DFT results

compound; space group; theory; mean free path of electrons at 300 K in r2SCAN [nm]
SbSc2Te; P63/mmc, #194; phonons alone in r²SCAN, at 300 K; 6.1